GFN1-xTB (tight binding) predicts that 3R-MoSe$_{2}$ (R3m, No. 160) (biaxial ε$_{∥}$ = +1%, (0001) plane) (remark: doubtful: it relaxed to a cell whose proportions differ from the given one's by over 8%) has an energy relative to the unstrained cell of 1.954 meV/atom and a mean in-plane stress, positive in tension of 1.516 GPa.
PBEsol gives CuPt-ordered InGaAs2 (R3m) (+4.5% biaxial strain in the (0001) plane, other dimensions held) an energy relative to the unstrained cell of 40.99 meV/atom and a mean in-plane stress, positive in tension of 5.253 GPa.
PET-OMat-S (machine-learned potential) predicts that Na$_{2}$GeO$_{3}$ (Cmc2$_{1}$, No. 36) (biaxial ε$_{∥}$ = +3%, (001) plane) has an energy relative to the unstrained cell of 8.357 meV/atom and a mean in-plane stress, positive in tension of 2.917 GPa.
PET-OMat-S+D3(BJ) (machine-learned potential) gives WMo$_{3}$S$_{8}$ (P$\bar{6}$m2, No. 187) (biaxial ε$_{∥}$ = +2%, (0001) plane) an energy relative to the unstrained cell of 11.30 meV/atom and a mean in-plane stress, positive in tension of 5.045 GPa.
GFN1-xTB (tight binding) gives Ir$_{7}$Ni (C2/m, No. 12) (biaxial ε$_{∥}$ = +2.4%, (100) plane) an energy relative to the unstrained cell of 17.53 meV/atom and a mean in-plane stress, positive in tension of 6.710 GPa.
PBE predicts that AlSb (Cmcm, No. 63) (ε = +3% along [010], all other strain components zero) (remark: doubtful) has an energy relative to the unstrained cell of 2.051 meV/atom.
PET-MAD-S 1.6 (machine-learned potential) predicts that Ge$_{2}$Si (I$\bar{4}$m2, No. 119) (biaxial ε$_{∥}$ = -2%, (110) plane) has an energy relative to the unstrained cell of 6.725 meV/atom and a mean in-plane stress, positive in tension of -2.551 GPa.
PBEsol predicts that Ca$_{2}$NI (R$\bar{3}$m, No. 166) (uniaxial strain ε = -3% along [11$\bar{2}$0]) has an energy relative to the unstrained cell of 7.030 meV/atom and a uniaxial stress, positive in tension of -3.482 GPa.